First-principles data

| crystal | symmetry | case | functional | result |
|---|---|---|---|---|
| ordered Sb2Se1.5Te1.5 | C2/m | - | SevenNet-l3i5+D3(BJ) (machine-learned potential) | cell volume per atom 28.7 A^3/atom |
| BeAgGaS3 | P-1 | - | DFT (LDA) | calculated maximum gap around the Fermi energy 1.851 eV; calculated gap between the highest occupied and lowest unoccupied levels 1.851 eV |
| beta-CoAl | - | (110) slab, t_film = 11.9 Å | PET-OMat-S (machine-learned potential) | surface formation energy 2.08 J/m2 |
| MgP2SnS6 | - | Si_P defect in a sheet, site fraction 1/6 | DFT-HSE06 | E_vac − E_CBM 5.86 eV |
| SnGeSi4N8 | Pm | neutral N vacancy (site 7 of 8), 28-atom cell, from the pure elements | DFT-PBE | E_form 1.46 eV |
| Hf2GeSiO8 | I-4m2 | Ta_Ge defect, site fraction 1/4 | DFT-PBEsol | total magnetization of the cell 1 μB |
| ordered Mg2Si0.75Ge0.25 | Pm-3m | - | PET-OMat-S (machine-learned potential) | polycrystalline transverse sound velocity 4.462 km/s; Debye temperature from elastic wave velocities 527.1 K |
| ordered Cd0.5Zn0.5Te | Cm | (010) slab, t_film = 4.4 Å | HSE06@PBE | calculated min. direct gap 2.862 eV |